DFT results

* bare W(110) versus amorphous SiO2 with 4.1 OH per nm², initial uptake of dichlorobis(cyclopentadienyl)hafnium with no inhibitor, precursor at 10 Pa: transition-state theory on rev-vdW-DF2//r2SCAN+rVV10 (no better than guessing on published processes) (remark: this method missed its lab check on sticking probabilities; first steps on ideal surfaces, not a film's selectivity; one patch of a glass that a learned potential made; the reference surface relaxed to a lower form; the slab has a lower form; this approach missed its lab check on selectivity; uptake on SiO2 may be too low; uptake on W(110) may be too high) lg of the substrate-to-substrate uptake rate ratio, W(110) divided by SiO2, T = 150 °C 3.9, lg of the substrate-to-substrate uptake rate ratio, W(110) divided by SiO2, T = 250 °C 4.5, lg of the substrate-to-substrate uptake rate ratio, W(110) divided by SiO2, T = 350 °C 4.9